Th3Sb4 (I-43d), temperature: 600, bands: hse06, carriers: holes, doping: 19 by AMSET without the carriers' screening of phonons (r2SCAN's bands fitted to HSE06's, with spin-orbit coupling) → p-type Seebeck coefficient S (10¹⁹ cm⁻³, 600 K, AMSET) 49 uV/K, peak thermoelectric power factor (PF) for holes calculated with AMSET at 600 K 81.0 μW/(cm K²), doping-optimised p-type AMSET power factor along the most favourable axis at 600 K 81.0 μW/(cm K²), AMSET p-type PF_best/PF_worst at 600 K and the optimal doping for the best axis 1.0, peak p-type ZT at 600 K with an assumed lattice thermal conductivity 0.91
Al1 Cu3 In2 O6 (P63/mcm) by r2SCAN+U → volume per atom 12 Å³/atom
O12 Sr4 Ta3 V1 (C2/m) by r2SCAN → E_form -3.2 eV atom⁻¹
As4 Br1 Rb3 Zn4 (P4/mmm) by PBEsol → magnetic moment per atom 0.0 μ_B/atom
Bi1 La4 Te3 (Pm-3m) by r2SCAN → shear modulus G 28 GPa, E-modulus 72 GPa
O3 Ti1 V1 (R-3) by r2SCANh → volume per atom 10 Å³/atom
NO2F (nitryl fluoride) (Cmc21) by HSE06 → computed energy band gap 6.6 eV
2H-tungsten telluride (P63/mmc) by HSE06 → E_form -0.1 eV atom⁻¹; vs measured: WTe2 (Pmn21): formation enthalpy = -38 kJ/mol (single crystal, 298.15 K, fluorine combustion calorimetry)
GdB3O6 (gadolinium metaborate) (Cc) by r2SCAN → lowest zone-center optical phonon frequency 52 cm⁻¹
Ir3 Sb1 Sn2 (Cmcm) by r2SCAN+rVV10 → computed energy band gap 0.0 eV
K2NaTlZn6O8 (P21), temperature: 300 by HSE06 → κL,c (300 K, BTE, HSE06) 1.38 W/(m K)
NaBC (P63/mmc) by r2SCAN+rVV10 → fully quasi-harmonic mean linear thermal expansivity at T = 300 K computed with r2SCAN 8.6 10⁻⁶/K, fraction of the positive contribution to thermal expansion canceled by modes with negative Grüneisen parameters at 300 K (r2SCAN) 0.00 %, tensile modulus × squared mean CLTE (300 K, r2SCAN with dispersion correction) 19.6 J/(m³ K²)
BeP2N4 (beryllium phosphorus nitride) (I-42d) by r2SCAN → density 3.54 g/cm3, signed distance to the hull of all other phases (positive above) 130 meV/atom, energy of cohesion 4.97 eV atom⁻¹
Ac1 Be2 O5 Sm1 (P21/c), (100) slab by r2SCAN → surface energy σ 1.1 J m⁻²
Ga1 Ge2 (I41/amd) by G0W0 from r2SCAN → hot-electron lifetime at 2 eV (G0W0) 10.4 fs, G0W0 electron inelastic mean free path at 2 eV 6.4 nm, G0W0 electron inelastic mean free path at 5 eV 2.2 nm, G0W0 hole lifetime at 2 eV 2.9 fs, inelastic scattering length of holes at 2 eV in the G0W0 approximation 1.8 nm
Ir2SnGe (Pmmn) by a learned potential, on a structure that the potential relaxed and DFT didn't → V_MLIP (MLIP-relaxed geometry, not DFT-relaxed) 17.20 Å³/atom, formation energy from a machine-learning potential on its own relaxed structure without DFT relaxation -0.294 eV atom⁻¹, ML-potential decomposition energy (negative if stable, structure relaxed by the potential and not by DFT) 34 meV/atom
B2 Li1 Si3 (Cm) by r2SCAN → density 2.46 g/cm3, signed distance to the hull of all other phases (positive above) 216 meV/atom, energy of cohesion 4.59 eV atom⁻¹, DOS(EF) 0.28 per eV per atom
Ga1 Ge1 Li2 N1 O3 (Pmn21) by a calculation of effective masses (r2SCAN on HSE06's structure, without spin-orbit coupling) → energy separation between the CBM and the opposite-spin conduction band edge 0.00 eV, splitting between the lowest and next conduction bands at the conduction band minimum 2.40 eV, minimum energy spacing between the highest and second-highest valence bands near the band edge 0.02 eV, effective hole mass mh* along the direction of smallest mass 1.08 mₑ, hole effective mass in the heaviest direction 21.17 mₑ, energy separation between the VBM and the opposite-spin valence band edge 0.00 eV
B1 O4 W1 (Amm2), (111) slab by r2SCAN (remark: may be polar) → surface energy σ 0.9 J m⁻²
Cr1 Cu1 O4 Pt1 (P4122) by r2SCAN+U → shear modulus G 57 GPa, E-modulus 153 GPa
VOF2 (vanadyl difluoride) (Cmcm) by r2SCAN+U+rVV10 → compression modulus 50 GPa
Zn4SeS3 (P63mc), bands: hse06, direction: fastest, kelvin: 300, field: 100, length: 50 by ensemble Monte Carlo (on r2SCAN's valleys corrected by HSE06) → average electron velocity over the first 50 nm at 100 kV/cm 2.50 10⁷ cm/s, electron mobility parallel to the electric field (Monte Carlo) 590 cm² V⁻¹ s⁻¹
Ac1 Cd1 O1 P1 (R-3m) by r2SCAN → computed energy band gap 1.5 eV
Mo3 N1 V1 (P4/nmm), (001) slab by r2SCAN → surface energy σ 1.8 J m⁻²
HfTiS6 (Pm) by HSE06+D3 → magnetic moment per atom 0.0 μ_B/atom
Cs1 F14 H7 Li4 Mg6 Rb4 (Cmmm) by r2SCAN+rVV10 → magnetic moment per atom 0.0 μ_B/atom
Cu1 F6 Tl1 (R-3), temperature: 300 by HSE06 (remark: without scattering by spins) → lattice thermal conductivity along the most conductive direction at 300 K from the Boltzmann transport equation with HSE06 5.52 W/(m K), direction-averaged LTC in the isotopically pure limit at 300 K (phonon BTE at the HSE06 level) 4.34 W/(m K), a-axis lattice thermal conductivity at 300 K (BTE, HSE06) 3.75 W/(m K), HSE06 phonon thermal conductivity in the b direction at 300 K from Boltzmann transport theory 3.75 W/(m K), κL,c (300 K, BTE, HSE06) 5.52 W/(m K)
As3 Cr2 Mn3 (I4/mmm), double counting: fixed, bands: r2scan, kelvin: 600 by r2SCAN+DMFT at 600 K with a fixed double counting → relative change in ρ at one-tenth of the assumed scattering rate 2 %, DMFT power factor in the paramagnetic state at 600 K 0.5 μW/(cm K²), paramagnetic-state electron thermal conductivity at 600 K from dynamical mean-field theory 6.0 W/(m K)
Ba1 La2 O7 W1 (P21/c) by r2SCAN+rVV10 → E_form -3.3 eV atom⁻¹
Hg2Zn3Se5 (Imm2) by HSE06 → computed energy band gap 1.2 eV
C1 O2 S12 (P-1) by HSE06+D3 → magnetic moment per atom 0.0 μ_B/atom
Hf2Sn4Ta2O13 (C2221) by HSE06 → computed energy band gap 2.3 eV